Computed values

formula, symmetry, case, theory, remark, result
Ba2V3O9, P21, "Bi substituting for V (site 3 of 3), 1 in 6", SOGGA, -, total spin moment per cell 0.000 Bohr magnetons; largest atomic spin magnetic moment 0.000 Bohr magnetons
Nb5Cu, P4/mmm, "(101) surface, 12.4 Å film", r2SCAN, -, average nearest-neighbor distance 2.718 Å; z_max − z_min of the slab's atomic positions 11.10 Å; minimum interatomic distance 2.591 Å
Pt₅Rh₅Nb₂, C2/m, -, PBEsol, -, computed E_gap 0.00 eV
SnHfCd₂O₆, R3, "point defect In_{Sn}, site fraction 1/4", PET-OMat-S+D3(BJ) (machine-learned potential), -, substitution energy 1.71 eV
ordered PbSn₂S₁.₅Se₁.₅, P2/m, "(110) face, 3.6 Å slab", r2SCAN, -, surface energy γ 0.38 J m⁻²
La₂MgP₂, P4/mbm, "(101) face, 10.6 Å slab", PBEsol, -, surface energy γ 1.47 J m⁻²
MnNiCl6, P-31m, "neutral Cl interstitial, 24-atom cell, from the pure elements", r2SCAN+rVV10, -, defect formation energy 0.99 eV
Sn₄TiS₇Se₃, P3m1, -, MACE-MPA-0+D3(BJ) (machine-learned potential), -, formation enthalpy -0.65 eV atom⁻¹
LaInO3, P21/m, "neutral La vacancy, 30-atom cell", r2SCAN, -, mean outward relaxation of the nearest neighbours around the defect 0.345 Å; largest displacement of a host atom 0.728 Å
ordered PtGe₀.₅Sn₀.₅, Pmmn, -, r2SCAN+SOC, -, DOS within ~0.4 eV of EF 0.370 states/eV per atom
Nb2Co3Zn2, R-3m, "(10-11) surface, 10.7 Å film", r2SCAN, -, net spin moment 0.21 μB/atom
AgScGe, P6̄2m, "(101̄0) face, 13.8 Å slab", r2SCAN, -, computed E_gap 0.00 eV
gold (Au), R3̄m, "neutral point defect V_{Au}, periodic cell with 27 atoms", rVV10, doubtful, DOS within ~0.4 eV of EF 0.282 states/eV per atom
Sc₃Sb₂S, P3̄m1, "neutral point defect V_{Sb}, periodic cell with 24 atoms", LDA, -, DOS within ~0.4 eV of EF 0.503 states/eV per atom
In3N2P, Cc, "Se substituting for P, 1 in 6", r2SCAN, -, substitution energy -0.31 eV
Pb3Se2Te, P-3m1, "(11-20) surface, 8.8 Å film", r2SCAN+rVV10, -, CBM depth below vacuum 3.60 eV
Ru₂Co₃Mn, Amm2, -, SevenNet-l3i5 (machine-learned potential), -, compression modulus 177 GPa
PbPdLa, P6̄2m, -, HSE06, -, computed E_gap 0.00 eV
Tl₅Nb₂S₄Br₉, C2/m, "point defect Pb_{Tl} (6-fold site), site fraction 1/10", PBEsol, -, computed maximum bandgap in the neighbourhood of the Fermi energy 1.453 eV; computed energy gap between occupied and unoccupied states 0.000 eV
FeRh2Al8, Immm, "(001) surface, 10.7 Å film", HSE06, not the ground state, computed E_gap 0.00 eV
InNbO4, P2/c, "Pd substituting for In, 1 in 4", AK13, -, total spin moment per cell 1.001 Bohr magnetons; largest atomic spin magnetic moment 0.597 Bohr magnetons
MoSCl₃, P1̄, -, N12, -, largest atomic spin magnetic moment 0.793 Bohr magnetons
AuSbS₂, P1̄, "neutral point defect V_{Sb}, periodic cell with 32 atoms", B1WC, -, computed maximum bandgap in the neighbourhood of the Fermi energy 1.018 eV; computed energy gap between occupied and unoccupied states 0.764 eV; total spin moment per cell 1 Bohr magnetons; largest atomic spin magnetic moment 0.212 Bohr magnetons
AgPdSrAs₂, P4/nmm, "(100) face, 6.6 Å slab", MS-B86bl, -, DOS within ~0.2 eV of EF 0.652 states/eV per atom